DFT results

We ran PET-MAD-S 1.6 (machine-learned potential) on the Se(S)× defect (site 1 of 2) in Pb6S2Se3Te (P3m1, trigonal) (36-atom cell, from the pure elements) and found that its formation energy is 0.03 eV.

When a sheet of AgC2S2O6F6 (P-1) (1 layer) is calculated with rVV10, the work function is 7.09 eV.